DFT-PBEsol run on Pb11Bi [Pmm2], ε_[001] = +1.6%, uniaxial finished: theoretical E_gap = 0.00 eV
PBE0@PBE run on B2AlP2As [P3m1] finished: theoretical E_gap = 1.92 eV
PBE0 run on galena (PbS) [Fm-3m] finished: theoretical E_gap = 1.45 eV [expt.: band gap 0.41 eV (direct)]
PW91 run on Si [P63/mmc] finished: theoretical E_gap = 0.00 eV [expt.: Si (phase not stated): band gap 1.1 eV (indirect, bulk)]